According to DFT (r2SCAN), an O atom (bonded to 1 In, 1 Ga and 1 Zn; 3.04 Å from the defect) at an O vacancy (charge 0; the missing O was bonded to 1 In, 1 Ga and 2 Zn; nearest metals Ga at 1.5 Å, Zn at 1.8 Å, In at 2.3 Å, Zn at 2.6 Å and Ga at 3.4 Å) in a-InGaZnO4 model prepared by cooling at 270 K/ps (remark: not checked against measurements; a learned potential made the glass; the structure isn't a minimum in HSE06; includes a lasting rearrangement of the glass; with the core hole its sign may differ) has an O 1s binding energy shift without final-state effects, relative to the O average in the defect-free film of -0.37 eV and an initial-state O 1s core-level shift (CLS) from the same atom's binding energy in the pristine structure of -0.05 eV.